[RPBE] Mn migration in bulk Ru (remark: the same calculation in r2SCAN missed its lab check): activation energy including any defect formation = 4.64 eV